Simulation summary

According to PBE, CuTlO in Cmme, No. 67 has a density of 7.503 g cm⁻³, a mean NN distance of 2.080 Å, a length of lattice vector a of 6.561 Å, a unit cell dimension b of 8.774 Å and a unit cell dimension c of 4.366 Å.